Formula; Symmetry; Theory; Imaginary part of the dielectric constant due to interband transitions at 0.5 eV; Imaginary part of the dielectric constant due to interband transitions at 0.75 eV; Imaginary part of the dielectric constant due to interband transitions at 1 eV; Imaginary part of the dielectric constant due to interband transitions at 1.25 eV; Imaginary part of the dielectric constant due to interband transitions at 1.5 eV; Imaginary part of the dielectric constant due to interband transitions at 2 eV
tetragonal Nb2RuAu; P4/mmm; r²SCAN; 77; 56; 29; 33; 34; 32
rhombohedral Pd6Zn; R-3m; r²SCAN; 131; 50; 38; 31; 23; 17
hexagonal Y4SiN3; P6_3/mmc; r²SCAN; 25; 22; 24; 20; 13; 6.5
orthorhombic NbNiAs; Pnma; r²SCAN; 77; 52; 38; 28; 23; 21